[hybrid DFT (HSE06)] tellurium (Te) (space group Pm-3m, no. 221), (311)-oriented surface, thickness t = 10.5 Å: density of states within about 0.2 eV of the Fermi level = 0.379 states/eV per atom
[PET-OMat-S (machine-learned potential)] CuHf6As2 (space group P-62m, no. 189): formation energy = -0.56 eV/atom
[DFT (PBEsol)] Sr4Mg3Zn2 (space group C2/m), (110) surface, 8.5 Å film: density of states within about 0.2 eV of the Fermi level = 0.983 states/eV per atom
[mBEEF] CoZrGe (space group P4/nmm, no. 129): calculated band gap = 0.00 eV
[HISS] cobalt trichloride (CoCl3) (space group C2/m, no. 12), freestanding sheet, 3-layer-thick film: ionization potential = 8.87 eV
[hybrid DFT (HSE06)] xifengite (Fe5Si3), Fe-site Ga (15-fold site), substitution level 1/20 (remark: doubtful): net spin moment of the cell = 40.66 μB
[hybrid DFT (HSE06)] Au2TaNb2 (space group Fmmm, no. 69): density of states within about 0.4 eV of the Fermi level = 0.508 states/eV per atom
[DFT (r2SCAN)] Ta5ZrC6 (space group Cmmm, no. 65): density of states within about 0.4 eV of the Fermi level = 0.288 states/eV per atom
[optB88-vdW] AuNb2 (space group Fmmm, no. 69): density of states within about 0.4 eV of the Fermi level = 0.667 states/eV per atom
[hybrid DFT (HSE06)] InY2N (001) (space group Cmcm, no. 63), thickness t = 4.8 Å: work function = 2.87 eV
[DFT-LDA] CsCO3 (space group R-3c), neutral Cs vacancy, 40-atom cell, from the pure elements (remark: doubtful: it includes the strain energy of another functional's geometry): formation energy = 4.31 eV
[DFT (PBEsol)] Mn2FeNi2 (space group C2/m): lattice constant a = 4.251 Å, lattice constant b = 2.458 Å, lattice constant c = 10.21 Å, density = 8.899 g/cm³, mean distance to the nearest neighbour = 2.422 Å, mean distance from Fe to its 12 nearest neighbours = 2.470 Å
[PET-OMat-S (machine-learned potential)] NiCo2Ir (space group P4/mmm, no. 123): formation energy = 0.03 eV/atom
[hybrid DFT (HSE06)] MnCu2SiSe4 (space group I-42m, no. 121), Si-site Sb, substitution level 1/4 (remark: doubtful: it includes the strain energy of another functional's geometry): substitution energy = 1.78 eV
[DFT (r2SCAN)] Ir7Ru (space group Fm-3m, no. 225), Ir-site Ni (next to 12 Ir), substitution level 1/28: lattice constant a = 7.655 Å, mean distance from the doped site to its 12 nearest neighbours = 2.700 Å, change in volume per atom = -0.670 %
[DFT-LDA] Sr4Mg3Ag (space group P4/mmm) (remark: doubtful: it includes the strain energy of another functional's geometry): formation energy = -0.12 eV/atom
[MACE-MPA-0 (machine-learned potential)] BiRhS (space group P213, no. 198), Bi-site Sb, substitution level 1/8: substitution energy = -0.39 eV
[PBEsol+D3(BJ)] Mg2SeI2 (space group P-3m1, no. 164), freestanding sheet, 2-layer-thick film: electron affinity = 3.69 eV
[DFT (r2SCAN)] 6R-tantalum(IV) sulfide (space group R3m, no. 160), Ta-site Sn (site 2 of 2), substitution level 1/8: density of states within about 0.4 eV of the Fermi level = 0.412 states/eV per atom
[rev-vdW-DF2] InBiS2 (space group P21/m), (100) surface, 12.5 Å film: work function = 4.72 eV
[MS-B86bl] Zr2Hf3Se7Te3 (space group P3m1, no. 156), Se-site P (site 6 of 7), substitution level 1/21: density of states within about 0.4 eV of the Fermi level = 0.181 states/eV per atom
[DFT (r2SCAN)] Zn2Cd2MgO5 (space group Cm, no. 8), neutral interstitial Mg, simulation box of 30 atoms: largest shift of a host atom = 1.205 Å
[DFT (r2SCAN)] Sn4Zn3AgBa2 (space group P-4m2, no. 115): lattice constant a = 4.770 Å, lattice constant c = 11.37 Å
[DFT (PBEsol)] NiEr2BaO5 (100) (space group Immm, no. 71), thickness t = 5.5 Å (remark: doubtful: the gap is so narrow that the bands may be crossed or inverted): calculated band gap = 0.02 eV
[DFT (r2SCAN)] Sn2ZnCd3O8 (space group Pm, no. 6), neutral vacancy on the Sn sublattice (site 1 of 2), 28-atom supercell, elemental reference states: formation energy = 11.07 eV
[HISS] silver(I) selenide (Ag2Se) (space group Pnma, no. 62), (100)-oriented surface, thickness t = 10.5 Å (remark: doubtful: the cells may differ in a second way, such as a distortion that only some of them made, so their differences needn't come from the stated change): ionization potential = 6.16 eV
[PET-OMat-S (machine-learned potential)] NiPdTe (space group Pnma, no. 62): volume = 17.0 Å³/atom
[PET-MAD-S 1.6 (machine-learned potential)] PdPtMg4Ge2 (space group P-6m2, no. 187): volume = 17.9 Å³/atom
[TM] Ga2HgSe2 (010) (space group C2/m, no. 12), thickness t = 3.7 Å: calculated band gap = 1.30 eV
[r2SCAN+SOC] Cr3Si-type PtNb3, Nb-site W, substitution level 1/24: density of states within about 0.4 eV of the Fermi level = 1.026 states/eV per atom
[r2SCAN+rVV10] bcc iron, vanadium substitutional, substitution level 1/32 (remark: doubtful): substitution energy = -0.64 eV
[rev-vdW-DF2] Pd2Ca2Ge (010) (space group C2/c, no. 15), thickness t = 11.2 Å: work function = 3.25 eV